{"formula": "MoVS4", "sg": "P-6m2", "xc": "r²SCAN+rVV10", "density of states within about 0.2 eV of the Fermi energy [states/eV per atom]": 0.121, "degree of spin polarisation around EF [%]": -52.12, "largest atomic spin magnetic moment [μ_B]": 1.000}
{"formula": "Ga2NAs", "sg": "P3m1, No. 156", "xc": "DFT-LDA", "density of states within about 0.2 eV of the Fermi energy [states/eV per atom]": 0.133}
{"formula": "Co3NiSi4", "sg": "R3, No. 146", "xc": "GGA-PBE", "density of states within about 0.2 eV of the Fermi energy [states/eV per atom]": 0.384}
{"formula": "NiZnN2Cl2", "sg": "Amm2, No. 38", "case": "P = 6 GPa", "xc": "r²SCAN+rVV10", "remark": "doubtful: the average over energy may be far from the value at the Fermi level itself, and can even change the other way", "density of states within about 0.2 eV of the Fermi energy [states/eV per atom]": 0.373}
{"formula": "WGeSi", "sg": "I4mm, No. 107", "case": "-2% isotropic strain within the (001) plane", "xc": "GGA-PBEsol", "density of states within about 0.2 eV of the Fermi energy [states/eV per atom]": 0.186, "⟨vF⟩ [10⁵ m/s]": 5.099, "total energy per atom referenced to zero strain [meV per atom]": 18.70, "avg. in-plane stress (+ = tension) [GPa]": -10.41}
{"formula": "CuAl7", "sg": "C2/m, No. 12", "case": "P = 3 GPa", "xc": "GGA-PBE", "density of states within about 0.2 eV of the Fermi energy [states/eV per atom]": 0.367}
{"formula": "Sr2ZrFeO6", "sg": "Fm-3m", "case": "+1.6% uniaxial strain along [110], other dimensions held", "xc": "GGA-PBE", "density of states within about 0.2 eV of the Fermi energy [states/eV per atom]": 0.372, "degree of spin polarisation around EF [%]": -99.91, "largest atomic spin magnetic moment [μ_B]": 1.611, "total energy per atom referenced to zero strain [meV per atom]": 2.686, "σ (uniaxial, tension positive) [GPa]": 4.275}
{"formula": "Co7GeSi", "sg": "P3m1, No. 156", "xc": "GGA-PBE", "density of states within about 0.2 eV of the Fermi energy [states/eV per atom]": 1.190, "degree of spin polarisation around EF [%]": -61.78, "largest atomic spin magnetic moment [μ_B]": 1.659}